Computed values

Calculations on LaPdGa2Si [C2] with r2SCAN yield a length of lattice vector a of 5.987 angstrom, a lattice parameter b of 10.59 angstrom and a c-axis lattice parameter of 4.228 angstrom.
With PBEsol, we obtain for a (10-10)-oriented surface of Nb6FeAs2 (niobium iron arsenide) [P-62m] (6.1 Å slab) an electronic density of states near the Fermi level (within about 0.2 eV) of 0.936 states/eV per atom.
With PBEsol, we obtain for a neutral missing Zn atom (VZn) (9-fold site) in MgScZn3 intermetallic [P21/m] (40-atom host supercell, chemical potentials taken from the elemental phases) an energy of formation of 1.11 eV.
With HSE06, we obtain for AuIn intermetallic [Cmcm] an electronic density of states near the Fermi level (within about 0.2 eV) of 0.270 states/eV per atom and an average Fermi velocity of 12.87 10⁵ m/s.